Calculated properties

Compound, Symmetry, Case, Theory, Remark, Computed band gap [eV], lab value
Ga3As2Sb(110), Cmc21, 4.0 Å film, HISS+SOC, -, 2.52, -
BiSbAs2, Pm, -, vdW-DF2, -, 0.00, -
Ca2Hg2Zn3S7, Cm, -, DFT (PBEsol), -, 1.36, -
Co2NiCu3(11-20), P3m1, 3.7 Å film, vdW-DF-cx, -, 0.00, -
Ti2CoGa3(10-10), P63/mmc, 8.7 Å film, r2SCAN meta-GGA, -, 0.00, -
ScZr4Cu(101), P4/mmm, 12.3 Å film, vdW-DF3-opt1, -, 0.00, -
Sr2Sb2O7, Cmc21, -, PBEsol0, doubtful, 1.23, Sr2Sb2O7 (Imma): band gap 3.86 eV
Hf3CoNi2Al3, P-62m, -, HSE06 hybrid DFT, -, 0.00, -